We ran r2SCAN+U+rVV10 on MoO9HS2 (space group P21/c, monoclinic) and found that its elastic constant (C46) is 6.7 GPa.
We ran r²SCAN on Pd7Fe (space group Fm-3m, cubic) and found that its elastic constant (C11) is 239 GPa, its elastic constant (C12) is 160 GPa and its elastic constant (C44) is 83.6 GPa.
When Zr6OS (space group R-3, rhombohedral) is calculated with r²SCAN, the elastic constant (C11) is 195 GPa, the elastic constant (C12) is 92.8 GPa, the elastic constant (C13) is 85.0 GPa, the elastic constant (C33) is 187 GPa, the elastic constant (C44) is 61.4 GPa and the elastic constant (C14) is -24.7 GPa.
When La2BaGe2S8 (space group Cc, monoclinic) is calculated with r2SCAN+rVV10, the elastic constant (C46) is -1.9 GPa.
When Sc5MgRh4 (space group P4/mmm) is calculated with r²SCAN, the elastic constant (C11) is 188 GPa, the elastic constant (C12) is 80.3 GPa, the elastic constant (C13) is 72.9 GPa, the elastic constant (C33) is 121 GPa, the elastic constant (C44) is 55.8 GPa and the elastic constant (C66) is 43.5 GPa.
We ran r²SCAN on Ba(IO3)2 (space group C2/c) and found that its elastic constant (C11) is 70.3 GPa, its elastic constant (C12) is 20.9 GPa, its elastic constant (C13) is 13.0 GPa, its elastic constant (C22) is 25.7 GPa, its elastic constant (C23) is 12.7 GPa and its elastic constant (C33) is 69.3 GPa.
We ran r²SCAN on ordered Ba0.5Ca1.5Ge (space group Pmc21, orthorhombic) and found that its elastic constant (C44) is 19.7 GPa, its elastic constant (C55) is 22.4 GPa and its elastic constant (C66) is 22.2 GPa.
We ran r2SCAN+rVV10 on Nb3ICl7 (space group P3m1, trigonal) and found that its elastic constant (C11) is 99.7 GPa, its elastic constant (C12) is 25.5 GPa, its elastic constant (C13) is 3.0 GPa, its elastic constant (C33) is 21.1 GPa, its elastic constant (C44) is 3.2 GPa and its elastic constant (C14) is -0.2 GPa.
When IrY3 (space group Pnma, orthorhombic) is calculated with r²SCAN, the elastic constant (C44) is 8.3 GPa, the elastic constant (C55) is 34.2 GPa and the elastic constant (C66) is 34.1 GPa.
When Y3Se2S2 (space group C2/m) is calculated with r2SCAN+rVV10, the elastic constant (C44) is 35.0 GPa, the elastic constant (C55) is 35.4 GPa, the elastic constant (C66) is 53.1 GPa, the elastic constant (C15) is 5.5 GPa, the elastic constant (C25) is -7.3 GPa and the elastic constant (C35) is 22.7 GPa.
When V3Nb2Ge (space group P63/mmc, hexagonal) is calculated with r²SCAN, the elastic constant (C11) is 264 GPa, the elastic constant (C12) is 159 GPa, the elastic constant (C13) is 132 GPa, the elastic constant (C33) is 357 GPa and the elastic constant (C44) is 76.7 GPa.
When C12H10BiI3N2 (space group P-1, triclinic) is calculated with r2SCAN+rVV10, the elastic constant (C11) is 52.3 GPa, the elastic constant (C12) is 36.4 GPa, the elastic constant (C13) is 5.7 GPa, the elastic constant (C22) is 35.6 GPa, the elastic constant (C23) is 5.7 GPa and the elastic constant (C33) is 15.6 GPa.
When ZnK2O2 (space group Ibam, orthorhombic) is calculated with r²SCAN, the elastic constant (C44) is 6.5 GPa, the elastic constant (C55) is 9.3 GPa and the elastic constant (C66) is 19.9 GPa.
When MnPF (space group P-1, triclinic) is calculated with r²SCAN, the elastic constant (C24) is -8.0 GPa, the elastic constant (C25) is -3.3 GPa, the elastic constant (C26) is 0.0 GPa, the elastic constant (C34) is 4.3 GPa, the elastic constant (C35) is -6.8 GPa and the elastic constant (C36) is -8.4 GPa.
We ran r²SCAN on Ag5Ni2Y4 (space group P2/m, monoclinic) and found that its elastic constant (C44) is 30.0 GPa, its elastic constant (C55) is 25.7 GPa, its elastic constant (C66) is 27.2 GPa, its elastic constant (C15) is -5.3 GPa, its elastic constant (C25) is -1.6 GPa and its elastic constant (C35) is 5.9 GPa.
When La5Li5Si4N12 (space group P-4b2, tetragonal) is calculated with r²SCAN, the elastic constant (C11) is 232 GPa, the elastic constant (C12) is 101 GPa, the elastic constant (C13) is 83.3 GPa, the elastic constant (C33) is 238 GPa, the elastic constant (C44) is 79.1 GPa and the elastic constant (C66) is 83.0 GPa.